DFT results

NHN* → N₂* + H* on Rh(111)
functional: r2SCAN+rVV10//rev-vdW-DF2
remark: not checked against measurements; the slab's lower magnetic state isn't used
ΔE_rxn (species adsorbed separately): -1.15 eV

ZnO, Mg_Zn
functional: r2SCAN with HSE06 band edges
single stable charge state of the dopant: 0.00 e